First-principles data

DFT-r2SCAN gives orthorhombic intermetallic Re₃Fe₁₃ in Amm2 a magnetization M of 2.0 μ_B/atom.
r2SCAN+U gives CaVO2 in R-3m a bulk modulus B0 of 148 GPa.
r2SCAN+rVV10 with the RPA's correction gives a neutral Se vacancy defect in tetragonal Ga₂SiSe in I-42d a RPA-corrected E_f(V_Se) of 3.78 eV.
DFT-r2SCAN gives cubic lanthanum palladium oxide (La₂Pd₂O₇) in Fd-3m an electronic contribution to the dielectric constant from r2SCAN of 8.70.
DFT-r2SCAN predicts that the (001) surface of Ba3Al2Si2 in Immm has a workfunction of 1.6 eV.
DFT-r2SCAN predicts that SrPd2In in P63/mmc (face: (0 0 1)) has a surface energy of the most stable (001) termination of 0.44 J/m² and a work function Φ of the (001) surface (lowest-energy termination) of 2.49 eV.
DFT-r2SCAN gives monoclinic HfSi₂₉N₄₀ in Pm a modulus of rigidity (G) of 122 GPa and a Young's modulus of 315 GPa.
DFT-r2SCAN gives Mn6Ga2C in Fm-3m a magnetization M of 0.0 μ_B/atom.
RPBE predicts that the (012) facet of monoclinic cobalt nickel silicide (CoNi₃Si₄) in P2₁/m (no spin) has a workfunction of 4.5 eV.
DFT-r2SCAN gives LiTiSi₂O₆ clinopyroxene in C2/c a modulus of rigidity (G) of 62 GPa and a Young's modulus of 159 GPa.
r2SCAN+rVV10 gives hexagonal sodium molybdenum telluride (NaMo₃Te₃) in P6₃/m a bulk modulus B0 of 41 GPa.
DFT-r2SCAN gives the (10-11) facet of rhombohedral sodium vanadium selenide (NaV₆Se₈) in R-3 a DFT-r2SCAN adsorption energy of atomic hydrogen of 0.21 eV.
DFT-PBEsol gives hexagonal intermetallic LiCu₂Sn in P6₃/mmc a modulus of rigidity (G) of 49 GPa and a Young's modulus of 125 GPa.
r2SCAN+rVV10 gives ScSiTe3 in P21/m a modulus of rigidity (G) of 14 GPa and a Young's modulus of 37 GPa.
DFT-r2SCAN gives hexagonal lithium nickel silicide (LiNi₆Si₄) in P-6m2 a modulus of rigidity (G) of 59 GPa and a Young's modulus of 159 GPa.
DFT-r2SCAN gives rhombohedral bismuth iridium oxide (Bi₆IrO₁₂) in R-3 a magnetization M of 0.0 μ_B/atom.